Simulation summary

Ta diffusion along the coincident-site Mo(110)/TiN(111) heterointerface (Ti-terminated TiN), matched at 14:13 surface cells, rotated by 0.8°, TiN strained by 0.2% and -2.7% by GGA-PBEsol (remark: the same calculation in r2SCAN missed its lab check; an idealized interface) → energy of the substitutional Ta above the most stable state of Ta there 0.00 eV, energy of the pair of substitutional Ta and a vacancy on Mo sites above the most stable state of Ta there 2.82 eV
lattice diffusion of Ta in fcc Rh by GGA-PBEsol (remark: the same calculation in r2SCAN missed its lab check) → energy of the substitutional Ta above the most stable state of Ta there 0.00 eV, energy of the pair of substitutional Ta and a vacancy on Rh sites above the most stable state of Ta there 1.94 eV